Q: What does rev-vdW-DF2//r²SCAN+rVV10 give for the etch step (*Si)2(*SiI)SiI + HF(g) → (*Si)2(*SiI)SiF + HI(g) (HF replacing I) on (100) silicon with a 2×1 dimer reconstruction and every dimer atom singly I-terminated (periodic slab with a lateral area of 1.18 nm²) (remark: r2SCAN+rVV10 missed its lab check on barriers; includes the strain of a crowded layer)?
A: The E(TS) − E(adsorbed reactants) is 1.10 eV, the transition-state energy minus the sum of the isolated reactant energies is 0.90 eV and the reverse activation energy relative to the adsorbed products is 1.41 eV.

Task: estimate the HSE06-D3(BJ)//r²SCAN+rVV10 result for the reaction SH* → S* + H* (decomposition of an adsorbed fragment; the group's H moves to a surface P atom that is three or more bonds from its site, and its S atom bonds to a surface Ga atom that is two bonds from its site) at two bonded surface atoms (Ga-SH and P-H) on GaP(110), otherwise clean (periodic cell with a 1.25 nm² cross section) (remark: r2SCAN+rVV10 missed its lab check on barriers).
Answer: E_a from the initial state of the path 0.78 eV and reverse activation barrier, highest minimum-to-saddle-point rise 0.04 eV

Q: What does ωB97M-V//r²SCAN+rVV10 with a CCSD(T) cluster correction give for the ligand transfer F* + SnCl4 → Cl* + SnFCl3, which hands Cl to a top Si atom (originally bonded to 3 O and 1 F) on α-cristobalite SiO2(101) with 4.9 × 10¹⁴ F atoms per cm² (lateral cell area of 1.63 nm²) (remark: r2SCAN+rVV10 missed its lab check on barriers)?
A: The forward activation barrier starting from the adsorbed reactant is 1.74 eV, the relative energy of the transition state, with the separated reactants as zero is 1.37 eV, the reverse activation energy from the adsorbed products is 0.90 eV and the E_a,overall (largest rise from any state to a later one, incl. desorption) is 1.74 eV.

Task: estimate the rev-vdW-DF2//r²SCAN+rVV10 result for the reaction O-H* + O-Ta(NtBu)(NEt2)2* → (O)2Ta(NtBu)(NEt2)* + HNEt2 (later ligand exchange; following O-H* + Ta(NtBu)(NEt2)3 → O-Ta(NtBu)(NEt2)2* + HNEt2; the grafted Ta is bonded to one O of the surface) on amorphous Ta2O5 with 4.7 OH per nm² (1.27 nm² cell) (remark: r2SCAN+rVV10 missed its lab check on barriers; may be largely strain; one patch of a glass that a learned potential made; other bonds change too; the starting surface has a lower form).
Answer: barrier height 0.44 eV, reverse activation energy from the adsorbed products 0.78 eV and E_a,overall incl. desorption (largest energy increase from any state to a later one) 0.48 eV